ordered CsGeCl₁.₅Br₁.₅ (space group Cm), -1.2% (001) biaxial strain by LDA -> longest distance from Cs to its first shell of neighbours 3.830 Å, strain normal to the (001) plane 0.303 %
CsNbWO₆ (space group Imma) by PBEsol -> longest distance from Cs to its first shell of neighbours 3.764 Å
CsCu₂I₃ (space group Cmcm) by r2SCAN -> longest distance from Cs to its first shell of neighbours 4.112 Å
CsCu₂Cl₃ (space group Cmcm) by r2SCAN -> longest distance from Cs to its first shell of neighbours 3.629 Å
Cs₂LiVS₄ (space group Fddd), +2.4% strain applied along the [010] axis by PBEsol -> longest distance from Cs to its first shell of neighbours 3.851 Å, mean transverse strain -0.629 %
ordered Cs₀.₅Na₀.₅Cd₄Bi₃ (space group Pmmm) by PBE -> longest distance from Cs to its first shell of neighbours 4.907 Å
Cs2PbO3 (space group Cmc21) by PBEsol -> longest distance from Cs to its first shell of neighbours 3.251 Å
Cs₂PNO₆ (space group Pm), +1% (100) biaxial strain by PBEsol -> longest distance from Cs to its first shell of neighbours 3.675 Å, strain normal to the (100) plane -1.229 %
CsCu₂Br₃ (space group Cmcm), -1% strain applied along the [010] axis by r2SCAN -> longest distance from Cs to its first shell of neighbours 3.841 Å, mean transverse strain 0.271 %
Cs₂MnSnTe₄ (space group Fddd), +3.6% strain applied along the [010] axis by PBE -> longest distance from Cs to its first shell of neighbours 4.246 Å, mean transverse strain -0.851 %
Cs₄PbSnSe₆ (space group Cm), +2% (001) biaxial strain by PBE -> longest distance from Cs to its first shell of neighbours 4.562 Å, strain normal to the (001) plane -1.292 %
CsCNS (space group Pnma), -1% (001) biaxial strain by PBEsol -> longest distance from Cs to its first shell of neighbours 3.324 Å, strain normal to the (001) plane 0.751 %
CsInOS (space group Pmm2), at 3 GPa by PBE -> longest distance from Cs to its first shell of neighbours 2.793 Å, change in volume -6.644 %
Cs₂ZnS₂ (space group Ibam), +3% (001) biaxial strain by LDA -> longest distance from Cs to its first shell of neighbours 3.949 Å, strain normal to the (001) plane -1.227 %
caesium peroxide (CsO) (space group Immm), +1% (100) biaxial strain by PBEsol -> longest distance from Cs to its first shell of neighbours 3.119 Å, strain normal to the (100) plane -0.828 %
Cs₂HgS₂ (space group Pbam) by PBEsol -> longest distance from Cs to its first shell of neighbours 4.524 Å
CsPd2F5 (space group Imma), +0.75% biaxial strain in the (001) plane by PBE -> longest distance from Cs to its first shell of neighbours 3.331 Å, strain normal to the (001) plane -0.736 %
Cs2Ni3P2I2 (space group Fmm2) by PBEsol -> longest distance from Cs to its first shell of neighbours 3.893 Å
CsAlSeTe (space group Fmmm), +1.5% uniaxial strain along [010] by PBE -> longest distance from Cs to its first shell of neighbours 3.897 Å, mean transverse strain -0.339 %